DFT results

When ScAlTe3 in R-3, rhombohedral is calculated with SCAN+rVV10, the energy of mixing from Sc2Te3 and Al2Te3 in the R-3 structure is 37.34 meV/atom.
We ran CAM-B3LYP on ScAl3Te6 in R3, rhombohedral (remark: doubtful: it includes the strain energy of another functional's geometry) and found that its energy of mixing from Sc2Te3 and Al2Te3 in the R-3 structure is 34.25 meV/atom.